At the r2SCAN level, a (110) slab of Mn₃FeNi₂ in P4/mmm (4.0 Å film) shows a magnetization M of 2.74 μB per atom.
At the HSE06 level, a (10-10) slab of Y₂ZrIr₃ in P6₃/mmc (9.8 Å film) shows a DOS near EF (about ±0.2 eV) of 0.535 states/eV per atom.
According to r2SCAN+D3(BJ), a nanosheet of Ni₅AsTe₂ in I4/mmm (3 layers) has a DOS near EF (about ±0.2 eV) of 0.687 states/eV per atom.
At the SOGGA level, a (110) slab of Tl₂Cu₂SnSe₄ in Fmm2 (8.0 Å film) shows an ionization potential (IP) of 5.14 eV.
At the HSE06 level, Se-site P (P_Se) (site 1 of 3) in Cd₄Se₃Te in Pc (1 in 12) shows a theoretical electronic gap between occupied and empty levels of 0.000 eV.
At the MACE-MPA-0 (machine-learned potential) level, a (100) slab of LaNiGa₃ in I-4m2 (4.2 Å film) shows a surface formation energy of 0.97 J m-2.
At the r2SCAN level, Sn-site Bi (Bi_Sn) (site 3 of 5) in Si₆GeSn₅ in Cm (1 in 15) shows a DOS near EF (about ±0.4 eV) of 0.154 states/eV per atom.
According to HSE06, a neutral vacancy on the Zn sublattice (V_Zn) in Pt₅Pd₂Zn in C2/m (32-atom cell, from the pure elements) (remark: doubtful: it includes the strain energy of another functional's geometry) has a formation enthalpy of 2.62 eV.
At the r2SCAN+SOC level, a (311) slab of elemental silver (Ag) (4.9 Å film) (remark: doubtful: it includes the strain energy of another functional's geometry) shows a surface formation energy of 1.06 J m-2. When Ag (Fm-3m) is measured, the mean surface energy is 1.14 J/m² (crystal-vapor).
According to r2SCAN, Sb-site Si (Si_Sb) in BaInSb in Pnma (1 in 8) has an a of 8.377 Å, a b lattice parameter of 5.169 Å, a c of 10.08 Å, a ⟨d⟩ from the doped site to its 2 NNs of 2.691 Å and a relative change in mean atomic volume of -1.994 %.
At the r2SCAN level, the (100) surface of Ag3Te in I4/mmm (4.3 Å film) shows a mean NN distance of 2.772 Å, a slab thickness d between the centres of the outermost atoms of 3.427 Å and a minimum nearest-neighbour distance of 2.676 Å.
At the PBEsol level, the (100) surface of GaAl4N2P3 in I-4m2 (7.2 Å film) shows an electron affinity χ of 4.28 eV.
At the PBEsol level, HfPdCuSi₂ in I-4m2 shows a DOS near EF (about ±0.2 eV) of 0.266 states/eV per atom, an arithmetic mean of the Voigt and Reuss shear moduli of 69.65 GPa, an E_VRH of 184.3 GPa, an elastic stiffness coefficient c11 of 223.1 GPa, an elastic stiffness coefficient c12 of 141.0 GPa and an elastic stiffness coefficient c13 of 141.2 GPa.
According to HSE06, LiYS2 in R-3m has a theoretical band gap of 2.88 eV.
At the v2-sregTM level, CaMgBi in I4/mmm shows a DOS near EF (about ±0.2 eV) of 0.237 states/eV per atom.
According to HSE06, TaMoN in P4/nmm has a DOS near EF (about ±0.2 eV) of 0.216 states/eV per atom.